First-principles data

Cu3YSe3 in R-3
functional: r2SCAN
4d orbital population per Y atom (occupied states): 2.0
3d orbital population per Cu atom (occupied states): 9.8
centre of gravity of the occupied Cu 3d states with respect to the top of the valence band: -2.33 eV
4p orbital population per Se atom (occupied states): 4.8
centre of gravity of the occupied Se 4p states with respect to the top of the valence band: -4.01 eV

La2Rh3Au in R-3m
functional: r2SCAN
5d orbital population per Au atom (occupied states): 9.5
gold 5d band centre (filled states only, Fermi level at zero): -5.41 eV

MnAgSbCl6 in P-31c
functional: r2SCAN+U+rVV10
5p orbital population per Sb atom (occupied states): 1.9
3p orbital population per Cl atom (occupied states): 5.5
centre of gravity of the occupied Cl 3p states with respect to the top of the valence band: -2.92 eV

Hf2NiS4 in Fd-3m
functional: r2SCAN
3d orbital population per Ni atom (occupied states): 8.9
nickel 3d band centre (filled states only, Fermi level at zero): -1.08 eV
5d orbital population per Hf atom (occupied states): 2.8
3p orbital population per S atom (occupied states): 4.6
sulfur 3p band centre (filled states only, Fermi level at zero): -4.51 eV

In4Rh4Ba3 in I-43m
functional: r2SCAN
5p orbital population per Ba atom (occupied states): 5.9
barium 5p band centre (filled states only, Fermi level at zero): -13.82 eV
4d orbital population per Rh atom (occupied states): 8.5
rhodium 4d band centre (filled states only, Fermi level at zero): -2.05 eV
5s orbital population per In atom (occupied states): 1.4
indium 5s band centre (filled states only, Fermi level at zero): -5.51 eV

Mo3W3Nb2 in Immm
functional: r2SCAN
4d orbital population per Nb atom (occupied states): 4.2
niobium 4d band centre (filled states only, Fermi level at zero): -2.41 eV
5d orbital population per W atom (occupied states): 4.9
tungsten 5d band centre (filled states only, Fermi level at zero): -2.65 eV
4d orbital population per Mo atom (occupied states): 5.2
molybdenum 4d band centre (filled states only, Fermi level at zero): -2.62 eV

Cu3Sr2 in P-3m1
functional: r2SCAN+rVV10
3d orbital population per Cu atom (occupied states): 9.8
copper 3d band centre (filled states only, Fermi level at zero): -3.03 eV

Ca7H12At2 in P-6
functional: r2SCAN
1s orbital population per H atom (occupied states): 1.7
centre of gravity of the occupied H 1s states with respect to the top of the valence band: -1.80 eV
6p orbital population per At atom (occupied states): 5.6
centre of gravity of the occupied At 6p states with respect to the top of the valence band: -2.35 eV

Hf5MgN6 in C2/m
functional: r2SCAN
5d orbital population per Hf atom (occupied states): 2.4
hafnium 5d band centre (filled states only, Fermi level at zero): -4.73 eV
2p orbital population per N atom (occupied states): 4.2
nitrogen 2p band centre (filled states only, Fermi level at zero): -5.44 eV

low-cristobalite AlPO4 in C2221
functional: r2SCAN
3p orbital population per Al atom (occupied states): 0.7
centre of gravity of the occupied Al 3p states with respect to the top of the valence band: -4.40 eV
3p orbital population per P atom (occupied states): 1.1
centre of gravity of the occupied P 3p states with respect to the top of the valence band: -5.22 eV
2p orbital population per O atom (occupied states): 5.1
centre of gravity of the occupied O 2p states with respect to the top of the valence band: -2.72 eV

Al3IrHf3Si2 in P-62m
functional: r2SCAN
5d orbital population per Hf atom (occupied states): 3.2
hafnium 5d band centre (filled states only, Fermi level at zero): -2.91 eV
5d orbital population per Ir atom (occupied states): 8.1
iridium 5d band centre (filled states only, Fermi level at zero): -3.86 eV
3p orbital population per Al atom (occupied states): 2.2
aluminum 3p band centre (filled states only, Fermi level at zero): -4.58 eV

AlFeMnS4 in P4122
functional: r2SCAN
3d orbital population per Mn atom (occupied states): 5.3
centre of gravity of the occupied Mn 3d states with respect to the top of the valence band: -2.89 eV
3d orbital population per Fe atom (occupied states): 6.0
centre of gravity of the occupied Fe 3d states with respect to the top of the valence band: -4.72 eV
3p orbital population per Al atom (occupied states): 1.7
3p orbital population per S atom (occupied states): 4.9

Ni3Zr3As4 in I-43d
functional: r2SCAN
4p orbital population per As atom (occupied states): 3.8
centre of gravity of the occupied As 4p states with respect to the top of the valence band: -3.55 eV

BeSe in P42/mnm
functional: r2SCAN
4p orbital population per Se atom (occupied states): 4.4
centre of gravity of the occupied Se 4p states with respect to the top of the valence band: -2.73 eV

GaV5Si2 in I4/mcm
functional: r2SCAN
3d orbital population per V atom (occupied states): 4.0
vanadium 3d band centre (filled states only, Fermi level at zero): -1.68 eV
3p orbital population per Si atom (occupied states): 3.1
silicon 3p band centre (filled states only, Fermi level at zero): -3.47 eV
4s orbital population per Ga atom (occupied states): 1.1
gallium 4s band centre (filled states only, Fermi level at zero): -7.36 eV

IrMn3 in P63/mmc
functional: r2SCAN
3d orbital population per Mn atom (occupied states): 5.6
manganese 3d band centre (filled states only, Fermi level at zero): -3.22 eV
5d orbital population per Ir atom (occupied states): 8.3
iridium 5d band centre (filled states only, Fermi level at zero): -3.02 eV

CuEuSF in P4/nmm
functional: r2SCAN
3p orbital population per S atom (occupied states): 4.8
centre of gravity of the occupied S 3p states with respect to the top of the valence band: -5.37 eV
2p orbital population per F atom (occupied states): 5.5
centre of gravity of the occupied F 2p states with respect to the top of the valence band: -7.51 eV

TcNa2Br6 in P21/c
functional: r2SCAN+rVV10
4d orbital population per Tc atom (occupied states): 5.3
centre of gravity of the occupied Tc 4d states with respect to the top of the valence band: -2.66 eV
4p orbital population per Br atom (occupied states): 5.4
centre of gravity of the occupied Br 4p states with respect to the top of the valence band: -1.72 eV

C6H9N5Pd in P-1
functional: r2SCAN+rVV10
4d orbital population per Pd atom (occupied states): 8.7
centre of gravity of the occupied Pd 4d states with respect to the top of the valence band: -2.31 eV
2p orbital population per C atom (occupied states): 2.6
centre of gravity of the occupied C 2p states with respect to the top of the valence band: -4.82 eV
2p orbital population per N atom (occupied states): 3.8
centre of gravity of the occupied N 2p states with respect to the top of the valence band: -4.25 eV

Ba2InTiTe5 in Cmc21
functional: r2SCAN+rVV10
5p orbital population per Ba atom (occupied states): 6.0
centre of gravity of the occupied Ba 5p states with respect to the top of the valence band: -13.49 eV
5s orbital population per In atom (occupied states): 1.1
centre of gravity of the occupied In 5s states with respect to the top of the valence band: -6.56 eV
5p orbital population per In atom (occupied states): 1.8
3d orbital population per Ti atom (occupied states): 2.7

Ga3NiY3Ge2 in P-62m
functional: r2SCAN
4p orbital population per Ga atom (occupied states): 2.2
gallium 4p band centre (filled states only, Fermi level at zero): -3.61 eV
4s orbital population per Ge atom (occupied states): 1.3
germanium 4s band centre (filled states only, Fermi level at zero): -8.99 eV
4p orbital population per Ge atom (occupied states): 2.9
germanium 4p band centre (filled states only, Fermi level at zero): -2.98 eV

ZnNi2GdCa in Imm2
functional: r2SCAN
3d orbital population per Zn atom (occupied states): 10
zinc 3d band centre (filled states only, Fermi level at zero): -7.30 eV

Nb7BaO9 in P4/mmm
functional: r2SCAN
5p orbital population per Ba atom (occupied states): 5.9
barium 5p band centre (filled states only, Fermi level at zero): -13.65 eV
4d orbital population per Nb atom (occupied states): 3.5
niobium 4d band centre (filled states only, Fermi level at zero): -3.60 eV
2p orbital population per O atom (occupied states): 4.9
oxygen 2p band centre (filled states only, Fermi level at zero): -6.22 eV

La4RhZn3 in P4/mmm
functional: r2SCAN
5d orbital population per La atom (occupied states): 2.5
lanthanum 5d band centre (filled states only, Fermi level at zero): -1.76 eV
4f orbital population per La atom (occupied states): 0.2
lanthanum 4f band centre (filled states only, Fermi level at zero): -1.21 eV
4d orbital population per Rh atom (occupied states): 8.4
rhodium 4d band centre (filled states only, Fermi level at zero): -2.21 eV

GaPdU in P-62m
functional: r2SCAN
4s orbital population per Ga atom (occupied states): 1.1
gallium 4s band centre (filled states only, Fermi level at zero): -6.41 eV
4p orbital population per Ga atom (occupied states): 2.0
gallium 4p band centre (filled states only, Fermi level at zero): -2.64 eV

C5H10N2O7P2 in P-1
functional: r2SCAN+rVV10
2p orbital population per C atom (occupied states): 2.8
centre of gravity of the occupied C 2p states with respect to the top of the valence band: -5.15 eV
1s orbital population per H atom (occupied states): 0.5
centre of gravity of the occupied H 1s states with respect to the top of the valence band: -6.85 eV
3p orbital population per P atom (occupied states): 1.4
centre of gravity of the occupied P 3p states with respect to the top of the valence band: -5.72 eV

Fe5Gd3O12 in Ia-3d
functional: r2SCAN+U
5d orbital population per Gd atom (occupied states): 1.2
centre of gravity of the occupied Gd 5d states with respect to the top of the valence band: -3.13 eV
4f orbital population per Gd atom (occupied states): 7.1
centre of gravity of the occupied Gd 4f states with respect to the top of the valence band: -2.72 eV
3d orbital population per Fe atom (occupied states): 5.7
centre of gravity of the occupied Fe 3d states with respect to the top of the valence band: -5.24 eV

OsRhLi4O6 in C2
functional: r2SCAN
4d orbital population per Rh atom (occupied states): 7.3
centre of gravity of the occupied Rh 4d states with respect to the top of the valence band: -2.49 eV
5d orbital population per Os atom (occupied states): 5.3
centre of gravity of the occupied Os 5d states with respect to the top of the valence band: -4.54 eV
2p orbital population per O atom (occupied states): 5.0
centre of gravity of the occupied O 2p states with respect to the top of the valence band: -4.09 eV

LiTh2P3O12 in Cc
functional: r2SCAN
2p orbital population per O atom (occupied states): 4.9
centre of gravity of the occupied O 2p states with respect to the top of the valence band: -2.62 eV

In5Rh2Ti4 in P2/m
functional: r2SCAN
5p orbital population per In atom (occupied states): 2.3
indium 5p band centre (filled states only, Fermi level at zero): -3.21 eV

EuCa2SbBr3 in P4/mmm
functional: r2SCAN+rVV10
5p orbital population per Sb atom (occupied states): 4.7
centre of gravity of the occupied Sb 5p states with respect to the top of the valence band: -2.29 eV
4p orbital population per Br atom (occupied states): 5.6
centre of gravity of the occupied Br 4p states with respect to the top of the valence band: -5.12 eV

C14H19NO4 in P-1
functional: r2SCAN+rVV10
2p orbital population per C atom (occupied states): 2.8
centre of gravity of the occupied C 2p states with respect to the top of the valence band: -5.18 eV
1s orbital population per H atom (occupied states): 0.7
centre of gravity of the occupied H 1s states with respect to the top of the valence band: -5.43 eV
2p orbital population per O atom (occupied states): 4.3
centre of gravity of the occupied O 2p states with respect to the top of the valence band: -4.09 eV